* otherwise H-covered Si(110), band of the wag of SiH2 bonded to two Si (one mode per cell) at the reacting site before the step Si2H5* → SiH* + SiH4(g) (at two bonded surface atoms (Si-Si2H5 and Si-H)), 1.3 nm² cell: PBEsol (remark: not checked against measurements; rough, from few k-points) IR intensity per cell summed over both in-plane directions 15 km/mol